Calculated properties

A15 Nb3Te, r2SCAN structure by HSE06 + Boltzmann transport with a constant relaxation time (remark: the same calculation in r2SCAN missed its lab check on Hall coefficients for a constant mean free path) → ordinary weak-field Hall coefficient at 295 K (negative if electron-like) -3.86 ×10⁻¹⁰ m³/C
Nb4CuSi (space group P4/mcc), r2SCAN structure by r2SCAN with spin–orbit coupling + Boltzmann transport with a constant mean free path (remark: the same calculation in r2SCAN missed its lab check; the mean Hall coefficient's sign depends on the scattering that is assumed; so anisotropic that a polycrystal's value can lie far from the mean) → ordinary weak-field Hall coefficient at 295 K (negative if electron-like) (field along a) -1.34 ×10⁻¹⁰ m³/C, ordinary weak-field Hall coefficient at 295 K (negative if electron-like) (field along c) 2.91 ×10⁻¹⁰ m³/C, ordinary weak-field Hall coefficient at 295 K (negative if electron-like) (averaged over directions) 0.079 ×10⁻¹⁰ m³/C